Calculated properties

intermetallic Mg<sub>2</sub>Pt<sub>3</sub>Al in Cmmm, orthorhombic was studied in PBEsol, where its lowest optical phonon at the zone centre (negative if imaginary) equals 76.16 cm⁻¹. intermetallic PtNiCuRu in Imm2, orthorhombic was studied in rVV10 (remark: doubtful: it includes the strain energy of another functional's geometry), where its energy of mixing from PtNiCu2 and PtNiRu2 in the P4mm structure equals 123.6 meV/atom. Within SOGGA, intermetallic Y<sub>2</sub>ZnSn in P2<sub>1</sub>/m, monoclinic is found to have a density of states within about 0.2 eV of the Fermi level of 1.028 states/eV per atom. Within r2SCAN, a Ta<sub>V</sub> center in intermetallic Hf<sub>2</sub>VIn in P4/mmm, tetragonal (substituted fraction x = 1/8) is found to have a density of states within about 0.4 eV of the Fermi level of 1.015 states/eV per atom. wurtzite-stannite Cu<sub>2</sub>ZnSiSe<sub>4</sub> was studied in GW (G0W0@r2SCAN), where its calculated widest gap near the Fermi level equals 1.200 eV and its calculated gap between filled and empty levels equals 1.200 eV. In the lab, Cu2ZnSiSe4 (Pmn21) shows a band gap of 2.2 eV (wurtz-stannite, 300 K, indirect). Within PBEsol+DMFT, the (101) surface of Tl2MnCl2Br4 in I4/mmm (5.7 Å film) is found to have a largest lasting moment of a d shell in the paramagnet of 3.342 μB and a largest instantaneous moment of a d shell of 3.546 μB. Within LDA, a Te<sub>As</sub> center (site 4 of 4) in AlB<sub>3</sub>As<sub>4</sub> in R3m, rhombohedral (substituted fraction x = 1/16) (remark: doubtful: it includes the strain energy of another functional's geometry) is found to have a substitution energy of 1.77 eV. Within HSE06, the (11-20) surface plane of MgZn<sub>3</sub>Se<sub>3</sub>Te in R3m, rhombohedral (t<sub>film</sub> = 10.3 Å) is found to have a mean distance to the nearest neighbour of 2.467 Å, a distance between the film's outermost nuclei of 9.154 Å and a shortest distance between two atoms of 2.391 Å. Within r2SCAN, a Hg<sub>Au</sub> center in strontium gold gallium germanide Sr<sub>2</sub>AuGa<sub>4</sub>Ge<sub>3</sub> in P-4m2, tetragonal (substituted fraction x = 1/4) is found to have a lattice constant a of 4.650 Å, a lattice constant c of 10.11 Å, a mean distance from the doped site to its 4 nearest neighbours of 2.731 Å and a change in volume per atom of 0.658 %. SrAg2GeSi in I4mm was studied in LDA (remark: doubtful: it includes the strain energy of another functional's geometry), where its formation energy equals -0.37 eV/atom. Within r2SCAN+SOC, a neutral Zr vacancy in ZrPd3Ge3Si in Pm (32-atom cell, from the pure elements) (remark: doubtful: it includes the strain energy of another functional's geometry) is found to have a formation energy of 2.09 eV. The (110) surface plane of intermetallic V<sub>2</sub>Ru<sub>2</sub>Ga in Cmcm, orthorhombic (t<sub>film</sub> = 11.9 Å) was studied in r2SCAN, where its surface energy equals 2.86 J/m2. Within HISS, the (110) surface plane of silver chloride AgCl in P4<sub>2</sub>/mnm, tetragonal (t<sub>film</sub> = 17.5 Å) (remark: doubtful: the cells may differ in a second way, such as a distortion that only some of them made, so their differences needn't come from the stated change) is found to have an ionization energy of 7.85 eV. In experiments on AgCl (Fm-3m), the ionisation energy is 6 eV (photoemission threshold). the lanthanum molybdenum oxide LaMoO<sub>4</sub> in C2/c, monoclinic was studied in r2SCAN, where its volume equals 13.8 Å³/atom. Within HISS, a P<sub>O</sub> center in sodium cadmium titanium oxide Na<sub>2</sub>CdTiO<sub>4</sub> in I-4, tetragonal (substituted fraction x = 1/16) is found to have a calculated gap between filled and empty levels of 2.162 eV, a net spin moment of the cell of 1 μB and a largest spin moment on one atom of 0.498 μB. A (100) film of Lu2Ni2In (about 7 Å thick, with Y for the outermost Lu) was studied in r2SCAN, where its density of states within about 0.2 eV of the Fermi level equals 0.703 states/eV per atom.